First-principles data

formula, space group, theory, volume [Å^3/atom]
CsBa2Au2Cd, "P4/mmm, tetragonal", DFT (PBE), 38